Simulation summary

Compound; System; Theory; Remark; Result
amorphous InGaZnO4; "O atom (bonded to 3 In and 1 Ga; 2.98 Å from the defect) at an O vacancy holding one H (charge +1; as H on metal; the missing O was bonded to 1 In, 1 Ga and 1 Zn; nearest metals In at 1.9 Å, Ga at 2.3 Å, Zn at 2.4 Å, In at 2.8 Å and In at 3.4 Å)"; r²SCAN; "such values missed their lab check; a learned potential made the glass; the sign means little, as η is near 1"; "electric quadrupole coupling constant C_Q of the O-17 nucleus 3.60 MHz; electric field gradient asymmetry parameter 0.97"
a-InGaZnO (In:Ga:Zn = 1:3:2); "O atom (bonded to 3 Ga; 3.30 Å from the defect) at an O vacancy (charge +2; the missing O was bonded to 1 In and 2 Ga; nearest metals Ga at 2.2 Å, In at 2.6 Å, Ga at 3.0 Å, Zn at 3.4 Å and In at 3.5 Å)"; HSE06 on r2SCAN geometries; "such values missed their lab check; a learned potential made the glass; includes a lasting rearrangement of the glass"; electric quadrupole coupling constant C_Q of the O-17 nucleus 5.43 MHz
a-InGaZnO (In:Ga:Zn = 1:2:1); "O atom (bonded to 1 In and 2 Ga; 3.07 Å from the defect) at an O vacancy holding two H (charge +2; as one H on metal and a hydroxyl; the missing O was bonded to 1 In, 2 Ga and 1 Zn; nearest metals Zn at 1.8 Å, In at 2.0 Å, Ga at 2.4 Å, Ga at 2.8 Å and Ga at 3.2 Å)"; r²SCAN; "such values missed their lab check; a learned potential made the glass; includes a lasting rearrangement of the glass"; "electric quadrupole coupling constant C_Q of the O-17 nucleus 5.75 MHz; electric field gradient asymmetry parameter 0.30"
amorphous In-Ga-Zn oxide (In:Ga:Zn = 1:3:6); "O atom (bonded to 1 In and 3 Zn; 2.82 Å from the defect) at an O vacancy holding one H (charge -1; as H on metal; the missing O was bonded to 2 Ga and 1 Zn; nearest metals Ga at 1.8 Å, Zn at 2.0 Å, Ga at 2.4 Å, Zn at 2.5 Å and Zn at 3.1 Å)"; HSE06 on r2SCAN geometries; "such values missed their lab check; a learned potential made the glass; it may ionize in a larger cell; metals trap two of the electrons, and in HSE06 such forms are almost never as stable as charge +1"; electric quadrupole coupling constant C_Q of the O-17 nucleus 2.12 MHz
amorphous In-Ga-Zn oxide (In:Ga:Zn = 5:1:6); "O atom (bonded to 2 In and 1 Ga; 2.59 Å from the defect) at interstitial H (charge -1; as H on metal; nearest metals Ga at 1.6 Å, Ga at 2.4 Å, Zn at 2.4 Å, Zn at 2.9 Å and In at 3.2 Å)"; LAK on r2SCAN geometries; "such values missed their lab check; a learned potential made the glass; usually not the lowest form at this charge"; electric quadrupole coupling constant C_Q of the O-17 nucleus 4.77 MHz
a-InGaZnO (In:Ga:Zn = 2:1:1); "O atom (bonded to 1 In, 1 Ga and 1 Zn; 3.01 Å from the defect) at an O vacancy holding one H (charge -1; as H on metal; the missing O was bonded to 1 Ga and 2 Zn; nearest metals Zn at 1.6 Å, Ga at 1.6 Å, Zn at 2.2 Å, Zn at 2.6 Å and In at 3.3 Å)"; HSE06 on r2SCAN geometries; "such values missed their lab check; a learned potential made the glass; the structure isn't a minimum in HSE06; it may ionize in a larger cell; metals trap two of the electrons, and in HSE06 such forms are almost never as stable as charge +1"; electric quadrupole coupling constant C_Q of the O-17 nucleus 4.28 MHz
a-InGaZnO (In:Ga:Zn = 2:2:1); "O atom (bonded to 1 In and 2 Ga; to 1 In and 3 Ga without the defect; 3.03 Å from the defect) at interstitial H (charge -1; as a hydroxyl; nearest metals In at 2.6 Å, Ga at 2.7 Å, In at 2.8 Å, In at 2.9 Å and In at 2.9 Å)"; LAK on r2SCAN geometries; "such values missed their lab check; a learned potential made the glass; the structure isn't a minimum in HSE06; metals trap two of the electrons, and in HSE06 such forms are almost never as stable as charge +1; includes a lasting rearrangement of the glass"; electric quadrupole coupling constant C_Q of the O-17 nucleus 3.57 MHz
a-InGaZnO (In:Ga:Zn = 10:1:1); O atom (bonded to 2 In and 1 Zn at 1.93 to 2.08 Å), quenched structure 4, no defects; LAK on r2SCAN geometries; "such values missed their lab check; a learned potential made the glass"; electric quadrupole coupling constant C_Q of the O-17 nucleus 4.27 MHz